First-principles data

Within PBEsol, Mg₄SnGeSi₂N₈ (space group No. 1) is found to have a mean electron effective mass of 0.29 electron masses.

Within rev-vdW-DF2, a two-dimensional (2D) nanosheet of Sn₂SSe (space group No. 26) (3L) is found to have a mean electron effective mass of 0.17 electron masses.